carbon-depositing step CHCHCHC* → CHCHCH* + C* on the (100) face of rhodium by optB88-vdW//rev-vdW-DF2 (remark: not checked against measurements) → reaction energy E_rxn, non-interacting separate adsorbates -0.57 eV
reaction TiCpCl3* + SiH3* → TiCpCl2* + SiH3Cl* on Si/Ti-terminated Ti5Si3(0001) by rev-vdW-DF2 (remark: this method puts whole depositions too far uphill; the program warned about an electronic state; an adsorbate's ring lies on the surface, and has nearly left its metal) → reaction energy E_rxn, non-interacting separate adsorbates -1.11 eV
*CHNH2 → *CHNH + *H on the Al/Ru-terminated RuAl(110) facet by optB88-vdW//rev-vdW-DF2 (remark: not checked against measurements) → reaction energy E_rxn, non-interacting separate adsorbates -0.67 eV
N2O* → NO* + N* on Cp-precovered Ir(111) (1.9 Cp/nm²), in-plane cell area 1.61 nm² by rev-vdW-DF2 (remark: not checked against measurements; the layer rearranges into a lower form than its reference; the layer has a lower arrangement that the search missed) → reaction energy E_rxn, non-interacting separate adsorbates -1.07 eV
the reaction HCOOH* → CHOH* + O* on Ru(10-15) precovered with 1.8 acac per nm², 1.69 nm² cell, acac: acetylacetonate by RPBE//rev-vdW-DF2 (remark: not checked against measurements) → reaction energy E_rxn, non-interacting separate adsorbates -0.90 eV
otherwise clean InAs(110) surface, reaction CH3* → CH2* + H* (decomposition of an adsorbed fragment; the group's H moves to a surface As atom that is bonded to its site, and its C atom bonds to a surface In atom that is two bonds from its site) at two bonded surface atoms (In-CH3 and As-H), A = 1.57 nm² per surface cell by rev-vdW-DF2//r²SCAN+rVV10 (remark: not checked against measurements) → reaction energy 1.77 eV